Simulation summary

the study of doping limits (r2SCAN+rVV10, against HSE06's band edges) predicts that trigonal WBTe3 [P-3m1] has a p-type Fermi level limit above E_v of -1.06 eV and an E_C − E_F at the n-type doping limit of -0.27 eV.
the study of doping limits (r2SCAN, against HSE06's band edges) predicts that rhombohedral Ca4Al2Sb2Se3 [R-3m] has a p-type Fermi level limit above E_v of -0.41 eV and an E_C − E_F at the n-type doping limit of 0.39 eV.
the study of doping limits (r2SCAN+rVV10, against HSE06's band edges) predicts that tetragonal Hf7Pd8Sn4Sb4 [I-4m2] has a p-type Fermi level limit above E_v of 0.51 eV and an E_C − E_F at the n-type doping limit of -0.05 eV.
the study of doping limits (r2SCAN+rVV10, against HSE06's band edges) predicts that cubic InN (indium(III) nitride) [F-43m] has a p-type Fermi level limit above E_v of 0.06 eV and an E_C − E_F at the n-type doping limit of -2.49 eV.
the study of doping limits (r2SCAN+rVV10, against HSE06's band edges) predicts that trigonal TeSe3 [P3_121] has a p-type Fermi level limit above E_v of -0.34 eV.
the study of doping limits (r2SCAN+rVV10, against HSE06's band edges) gives InSb (indium(III) antimonide) a p-type Fermi level limit above E_v of -0.76 eV and an E_C − E_F at the n-type doping limit of -0.76 eV.
the study of doping limits (r2SCAN, against HSE06's band edges) gives β-tellurium(VI) oxide a p-type Fermi level limit above E_v of 1.03 eV and an E_C − E_F at the n-type doping limit of -2.05 eV.
the study of doping limits (r2SCAN, against HSE06's band edges) predicts that LiInO2 [I41/amd] has a p-type Fermi level limit above E_v of 1.28 eV and an E_C − E_F at the n-type doping limit of -0.09 eV.
the study of doping limits (r2SCAN+rVV10, against HSE06's band edges) gives SrSn2O3 [Ibca] a p-type Fermi level limit above E_v of -0.08 eV.
the study of doping limits (r2SCAN+rVV10, against HSE06's band edges) predicts that GeS2 [P-3m1] has a p-type Fermi level limit above E_v of 0.65 eV and an E_C − E_F at the n-type doping limit of -1.11 eV.
the study of doping limits (r2SCAN+rVV10, against HSE06's band edges) predicts that rhombohedral Sr3SnTe4 [R3m] has a p-type Fermi level limit above E_v of -0.52 eV and an E_C − E_F at the n-type doping limit of 0.45 eV.
the study of doping limits (r2SCAN+rVV10, against HSE06's band edges) gives BaTm2Te4 [Pnma] a p-type Fermi level limit above E_v of -0.64 eV and an E_C − E_F at the n-type doping limit of -0.96 eV.
the study of doping limits (r2SCAN, against HSE06's band edges) predicts that orthorhombic CuI (cuprous iodide) [Pnma] has a p-type Fermi level limit above E_v of -0.35 eV and an E_C − E_F at the n-type doping limit of 2.01 eV.
the study of doping limits (r2SCAN, against HSE06's band edges) predicts that cubic DyIn3O6 [Ia-3] has a p-type Fermi level limit above E_v of 1.02 eV and an E_C − E_F at the n-type doping limit of -1.27 eV.
the study of doping limits (r2SCAN+rVV10, against HSE06's band edges) gives cubic Rb2Sn2O3 [I2_13] a p-type Fermi level limit above E_v of -0.97 eV and an E_C − E_F at the n-type doping limit of 0.09 eV.
the study of doping limits (r2SCAN+rVV10, against HSE06's band edges) predicts that SnSe [Cmc21] has a p-type Fermi level limit above E_v of -0.32 eV and an E_C − E_F at the n-type doping limit of -0.02 eV.